Simulation summary

DFT-PBEsol gives the (110) surface of AlFeMnNb (F-43m) (10.4 Å film) a D(E) averaged from about 0.2 eV below to about 0.2 eV above EF of 0.893 states/eV per atom, a spin polarization near the Fermi level of -37.46 % and a maximum local spin moment of 2.765 Bohr magnetons.